First-principles data

Dy3MoO7 (dysprosium molybdenum oxide) in C2221 by DFT-HSE06 (remark: 4f levels left out) => calculated direct band gap 1.38 eV